Computed values

At the r2SCAN+D3(BJ) level, an atomically thin sheet of Mo2SSe2Te (Cm) (2 layers) shows a CBM effective mass of 0.57 m0.
According to BEEF-vdW, Au on the Cu site (Au_Cu) in palladium copper fluoride PdCuF6 (R-3) (1 in 4) (remark: doubtful: a missing or small moment may come from starting with too little spin, or none) has a DOS within ~0.4 eV of E_F of 0.412 states/eV per atom, a spin polarisation of the electronic states near the Fermi level of -52.95 % and a total spin moment m_s of the cell of 2.619 μB.
At the DFT-LDA level, TiAu4 (I4/m) (remark: doubtful: the average over energy may be far from the value at the Fermi level itself, and can even change the other way) shows a DOS within ~0.4 eV of E_F of 0.773 states/eV per atom.
According to HSE06 hybrid DFT, a (001)-oriented surface of Ti-Rh compound Ti2Rh (I4/mmm) (4.8 Å film) has a DOS within ~0.2 eV of E_F of 1.001 states/eV per atom.